Simulation summary

r2SCAN+U predicts that Mg2FeWO6 (space group No. 1) has a mean atomic volume of 11 Å³ per atom.